First-principles data

According to DFT (r2SCAN), the (100) surface plane of HgSc16Ge7Se32 in P-43m has a surface energy of 0.45 J m⁻².
According to r²SCAN+rVV10, the (0001) surface plane of InGeSe in R-3m has a surface energy of 0.13 J m⁻².
According to DFT (r2SCAN), the (021) surface of La3Pt2Zn3 in Cmcm has a surface energy of 0.95 J m⁻².
At the DFT (PBEsol) level, the (01-11) surface plane of Ni2Ga2Ge in P-3m1 (no spin) shows a surface energy of 1.14 J m⁻².
At the r²SCAN+rVV10 level, the (100) surface plane of EuO (europium(II) oxide) in Fm-3m shows a surface energy of 0.85 J m⁻².
According to DFT (r2SCAN), the (20-1) surface plane of CoTi4S8 in C2/m has a surface energy of 0.37 J m⁻².
At the r²SCAN+rVV10 level, the (1-20) surface plane of Ca35AuN12Te18 in P1 (remark: may be polar) shows a surface energy of 0.73 J m⁻².
At the DFT (r2SCAN) level, the (211) surface plane of Zr2Ge in I4/mcm shows a surface energy of 1.94 J m⁻².
According to DFT (r2SCAN), the (2-1-16) surface plane of Ag3SnTe3 in R-3 has a surface energy of 0.27 J m⁻².
According to DFT (r2SCAN), the (10-10) surface plane of ScTa2O6 in P321 has a surface energy of 1.16 J m⁻².
At the DFT (r2SCAN) level, the (111) surface plane of Ti4ZnAl11 in P4/mmm shows a surface energy of 1.56 J m⁻².
At the DFT (r2SCAN) level, the (11-22) surface plane of LaAl2 (lanthanum dialuminide) in P6/mmm shows a surface energy of 1.12 J m⁻².
According to DFT (r2SCAN), the (101) surface plane of CaAg16Mg7Ge8O32 in I-4 has a surface energy of 0.82 J m⁻².
At the r²SCAN+rVV10 level, the (310) surface plane of Nb3Te in Pm-3n shows a surface energy of 2.23 J m⁻².
At the r²SCAN+rVV10 level, the (105) surface plane of Sc3GeS2 in Immm shows a surface energy of 1.04 J m⁻².
According to r²SCAN+rVV10, the (110) surface plane of YbNiSb half-Heusler has a surface energy of 1.32 J m⁻².
At the DFT (r2SCAN) level, the (0001) surface of Gd2CF2 in P-3m1 shows a surface energy of 0.35 J m⁻².
At the DFT (r2SCAN) level, the (111) surface plane of BaTm2Te4 in Pnma shows a surface energy of 0.58 J m⁻².
According to DFT (r2SCAN), the (110) surface of Ti8Si in I4/mmm has a surface energy of 1.84 J m⁻².
According to DFT (r2SCAN), the (001) surface of BaAu2In2 in Pnma has a surface energy of 0.66 J m⁻².
According to DFT (r2SCAN), the (010) surface plane of TaNbV2Ni2 in Amm2 (no spin) has a surface energy of 2.83 J m⁻².
At the DFT (r2SCAN) level, the (331) surface plane of LiPd7 in Fm-3m shows a surface energy of 1.68 J m⁻².
According to DFT (PBEsol), the (0001) surface plane of CaAcIn in P63/mmc has a surface energy of 0.83 J m⁻².
At the DFT (r2SCAN) level, the (100) surface plane of Hf3As in C2/c shows a surface energy of 1.80 J m⁻².
According to DFT (r2SCAN), the (001) surface plane of InGaTe in P21/m has a surface energy of 0.21 J m⁻².
According to DFT (r2SCAN), the (01-11) surface plane of Cu8AlSi2 in P-3m1 has a surface energy of 1.34 J m⁻².
At the DFT (r2SCAN) level, the (0001) surface plane of Li7In2 in P-3m1 shows a surface energy of 0.56 J m⁻².
According to DFT (r2SCAN), the (001) surface plane of Mo2Si in I4/mcm has a surface energy of 2.92 J m⁻².
According to DFT (r2SCAN), the (102) surface plane of Rh2ZnGa in P4/mmm has a surface energy of 1.87 J m⁻².
According to DFT (r2SCAN), the (100) surface of LaIrSi3 in I4mm has a surface energy of 1.30 J m⁻².
According to DFT (r2SCAN), the (010) surface of SrP2 in P21/c has a surface energy of 0.60 J m⁻².
According to DFT (r2SCAN), the (210) surface of Ti6PtBi in Pm-3 has a surface energy of 1.75 J m⁻².